Calculated properties

Task: estimate the PBEsol + Boltzmann transport with a constant mean free path result for hexagonal Zr5Sn3P (P6_3/mcm, No. 193) (crystal structure from r2SCAN) (remark: the same calculation in r2SCAN missed its lab check; a component's sign depends on the scattering that is assumed).
Answer: weak-field ordinary Hall coefficient at 295 K with the magnetic field along the a axis 9.72 ×10⁻¹⁰ m³/C, initial slope dρ_H/dB of the ordinary Hall resistivity at 295 K for B ∥ c (negative if electron-like) 0.957 ×10⁻¹⁰ m³/C and 295 K ordinary Hall coeff. (low field, avg. over directions, − for electrons, + for holes) 6.80 ×10⁻¹⁰ m³/C